First-principles data

YAG (Y3Al5O12), Nb at the Y position
functional: DD-RSH-CAM
distance from the Nb atom to its nearest neighbour, O (charge +2): 2.08 Å
displacement of the Nb atom from the lattice site (charge +2): 0.01 Å
distance from the Nb atom to its nearest neighbour, O (charge +1): 2.14 Å
displacement of the Nb atom from the lattice site (charge +1): 0.00 Å
distance from the Nb atom to its nearest neighbour, O (charge 0): 2.25 Å
displacement of the Nb atom from the lattice site (charge 0): 0.00 Å

rhombohedral YOF in R-3m, No. 166, Nb at the Y position
functional: HSE06 hybrid DFT
distance from the Nb atom to its nearest neighbour, O (charge -2): 2.05 Å
displacement of the Nb atom from the lattice site (charge -2): 0.84 Å
distance from the Nb atom to its nearest neighbour, O (charge -3): 2.17 Å
displacement of the Nb atom from the lattice site (charge -3): 0.88 Å